| formula | symmetry | case | functional | remark | result |
|---|---|---|---|---|---|
| rock-salt gallium telluride | Fm-3m | ε_[110] = +0.5%, uniaxial | DFT-LDA | - | density of electronic states g(E) within roughly 0.2 eV on either side of the Fermi level 0.379 states/eV per atom; Fermi velocity averaged over the Fermi surface 11.97 10⁵ m/s; strain-induced change in total energy 0.094 meV/atom; σ (uniaxial, tension positive) 0.267 GPa |
| Au3Mg4 intermetallic | I4/mmm | +3.6% biaxial strain parallel to (110) | PBEsol+SOC | - | density of electronic states g(E) within roughly 0.2 eV on either side of the Fermi level 0.331 states/eV per atom |
| Ge3Si6C | R3m | +2% biaxial strain parallel to (0001) | DFT (r2SCAN) | - | density of electronic states g(E) within roughly 0.2 eV on either side of the Fermi level 0.045 states/eV per atom; strain-induced change in total energy 9.817 meV/atom; average of the two in-plane principal stresses (tension taken as positive) 4.070 GPa |
| Ge7C3 | Cm | with the lattice vectors of Si7C3 | DFT (PBEsol) | doubtful | density of electronic states g(E) within roughly 0.2 eV on either side of the Fermi level 0.123 states/eV per atom |
| TaNbCr2Mo2 intermetallic | Imm2 | - | LAK | - | density of electronic states g(E) within roughly 0.2 eV on either side of the Fermi level 0.877 states/eV per atom |
| Fe5Co2 intermetallic | C2/m | +3% strain along [010], no Poisson relaxation | DFT (PBEsol) | - | density of electronic states g(E) within roughly 0.2 eV on either side of the Fermi level 0.630 states/eV per atom; spin polarization near the Fermi level -25.04 %; max. atomic spin moment ms 2.576 Bohr magnetons; σ (uniaxial, tension positive) 8.368 GPa |
| titanium aluminum silicide Ti2AlSi2 | Immm | - | GAM | - | density of electronic states g(E) within roughly 0.2 eV on either side of the Fermi level 0.472 states/eV per atom |
| Mg3Y3Au2Cu intermetallic | P-62m | +2.4% biaxial strain parallel to (11-20) | DFT (PBEsol) | - | density of electronic states g(E) within roughly 0.2 eV on either side of the Fermi level 0.790 states/eV per atom; strain-induced change in total energy 7.352 meV/atom; average of the two in-plane principal stresses (tension taken as positive) 2.238 GPa |
| Nb2Ta3Mo4 intermetallic | P-3m1 | - | DFT (r2SCAN) | - | density of electronic states g(E) within roughly 0.2 eV on either side of the Fermi level 0.744 states/eV per atom |
| titanium tantalum silicide TiTa2Si2 | P4/mbm | - | WC | - | density of electronic states g(E) within roughly 0.2 eV on either side of the Fermi level 0.294 states/eV per atom |
| calcium iron nickel silicide CaFeNiSi2 | I-4m2 | -2% biaxial strain parallel to (001) | WC | - | density of electronic states g(E) within roughly 0.2 eV on either side of the Fermi level 0.446 states/eV per atom; strain-induced change in total energy 9.613 meV/atom; average of the two in-plane principal stresses (tension taken as positive) -5.204 GPa |
| NbSiSe | P4/nmm | -0.8% biaxial strain parallel to (001) | DFT-LDA | - | density of electronic states g(E) within roughly 0.2 eV on either side of the Fermi level 0.446 states/eV per atom |
| calcium lanthanum selenide Ca3LaSe4 | Cmmm | with the lattice vectors of Sr3LaSe4 | WC | - | density of electronic states g(E) within roughly 0.2 eV on either side of the Fermi level 0.344 states/eV per atom |
| indium gallium antimonide InGaSb2 | P-4m2 | - | DFT (r2SCAN) | - | density of electronic states g(E) within roughly 0.2 eV on either side of the Fermi level 0.371 states/eV per atom; Fermi velocity averaged over the Fermi surface 10.59 10⁵ m/s; VRH shear modulus G 20.04 GPa; E_Hill 53.37 GPa; c11 68.84 GPa; c12 45.89 GPa |
| Ti4Ni2Si3Ge | Amm2 | - | WC | - | density of electronic states g(E) within roughly 0.2 eV on either side of the Fermi level 0.600 states/eV per atom |
| MoFe3 intermetallic | Pm-3m | - | DFT (PBEsol) | - | density of electronic states g(E) within roughly 0.2 eV on either side of the Fermi level 1.101 states/eV per atom; Fermi velocity averaged over the Fermi surface 3.151 10⁵ m/s; spin polarization near the Fermi level -42.27 %; VRH shear modulus G 129.1 GPa; E_Hill 336.1 GPa; c11 376.5 GPa |